| Compound | Case | Theory | Remark | Result |
|---|---|---|---|---|
| O vacancy with added H near the interface of orthorhombic Hf0.5Zr0.5O2(100) on amorphous SiO2 | 1.8 Å from interface 2, on the orthorhombic Hf0.5Zr0.5O2 side | DFT (r2SCAN) | one site in one model; a metastable level in HSE06; the same calculation in HSE06 missed its lab check | Et − EV (+1/0, o-Hf0.5Zr0.5O2) 4.02 eV; Et − EV (0/-1, o-Hf0.5Zr0.5O2) 4.06 eV |
| interstitial H near the interface of orthorhombic Hf0.5Zr0.5O2(100) on amorphous Al2O3 | 0.1 Å into the amorphous Al2O3 from interface 1, bonded to 1 O at charge +1, bonded to 2 Al at charge -1 | HISS | one site in one model; its depth differs with its charge; the same calculation in HSE06 missed its lab check | Et − EV (+1/-1, o-Hf0.5Zr0.5O2) 4.74 eV |